Calculated properties

## amorphous In-Ga-Zn oxide (In:Ga:Zn = 3:1:2), O atom (bonded to 1 Ga and 3 Zn at 1.85 to 2.11 Å), defect-free, quenched sample 6
r2SCAN with semicore states results
remark: such values missed their lab check; a learned potential made the glass
¹⁷O C_Q: -3.28 MHz

## low-density amorphous structure of InGaZnO4 at 5.24 grams per cubic centimetre, O atom (bonded to 1 In and 3 Zn; 3.60 Å from the defect) at an O vacancy (charge +2; the missing O was bonded to 2 In and 2 Zn; nearest metals Zn at 2.3 Å, Zn at 3.1 Å, In at 3.1 Å and In at 3.2 Å)
LAK on r2SCAN geometries results
remark: such values missed their lab check; a learned potential made the glass
¹⁷O C_Q: -4.24 MHz

## a-In–Ga–Zn–O with cation ratio In:Ga:Zn = 4:1:1, O atom (bonded to 3 In and 1 Zn; 3.30 Å from the defect) at an O vacancy holding two H (charge 0; as two H on metals; the missing O was bonded to 3 In and 1 Ga; nearest metals In at 2.2 Å, In at 2.2 Å, In at 2.2 Å, Ga at 2.3 Å and In at 3.1 Å)
r2SCAN results
remark: such values missed their lab check; a learned potential made the glass
¹⁷O C_Q: 2.53 MHz
asymmetry parameter η of the electric field gradient tensor: 0.56

## amorphous In-Ga-Zn oxide (In:Ga:Zn = 10:1:1), O atom (bonded to 3 In; 3.23 Å from the defect) at an O vacancy holding one H (charge -1; as H on metal; the missing O was bonded to 3 In; nearest metals In at 2.1 Å, In at 2.2 Å, In at 2.3 Å, In at 2.6 Å and In at 3.6 Å)
r2SCAN results
remark: such values missed their lab check; a learned potential made the glass; it may ionize in a larger cell; metals trap two of the electrons, and in HSE06 such forms are almost never as stable as charge +1
¹⁷O C_Q: 3.76 MHz
asymmetry parameter η of the electric field gradient tensor: 0.57

## amorphous In-Zn oxide (In:Zn = 1:2), O atom (bonded to 2 In and 2 Zn; 3.01 Å from the defect) at an O vacancy (charge +2; the missing O was bonded to 3 In and 2 Zn; nearest metals Zn at 2.2 Å, In at 2.4 Å, In at 2.4 Å, Zn at 2.4 Å and In at 2.6 Å)
LAK on r2SCAN geometries results
remark: such values missed their lab check; a learned potential made the glass
¹⁷O C_Q: 1.38 MHz

## a-In–Ga–Zn–O with cation ratio In:Ga:Zn = 1:1:4, O atom (bonded to 1 In, 1 Ga and 1 Zn; 2.38 Å from the defect) at an O vacancy (charge 0; the missing O was bonded to 1 In, 1 Ga and 1 Zn; nearest metals Ga at 1.4 Å, Zn at 1.5 Å, In at 2.8 Å, Ga at 3.3 Å and Zn at 3.5 Å)
HSE06 on r2SCAN geometries results
remark: such values missed their lab check; a learned potential made the glass
¹⁷O C_Q: 3.79 MHz

## a-In–Ga–Zn–O with cation ratio In:Ga:Zn = 3:1:1, O atom (bonded to 2 In and 1 Ga; 2.47 Å from the defect) at interstitial H (charge +1; as a hydroxyl; nearest metals Ga at 2.6 Å, In at 2.6 Å, In at 2.6 Å, In at 3.0 Å and Zn at 3.2 Å)
r2SCAN results
remark: such values missed their lab check; a learned potential made the glass
¹⁷O C_Q: 4.30 MHz
asymmetry parameter η of the electric field gradient tensor: 0.36

## a-In–Ga–Zn–O with cation ratio In:Ga:Zn = 4:2:3, O atom (bonded to 2 In and 1 Ga; 3.27 Å from the defect) at interstitial H (charge -1; as H on metal; nearest metals Ga at 1.6 Å, Zn at 2.0 Å, In at 2.7 Å, Zn at 3.0 Å and Zn at 3.3 Å)
r2SCAN results
remark: such values missed their lab check; a learned potential made the glass; usually not the lowest form at this charge
¹⁷O C_Q: 5.31 MHz
asymmetry parameter η of the electric field gradient tensor: 0.26